First-principles data

Crystal & Functional & E − E_start [eV] \\
\hline
Si: silicon with 1 As and 1 B added, and 3 Si removed, structure f88681 & PBEsol & -0.31 \\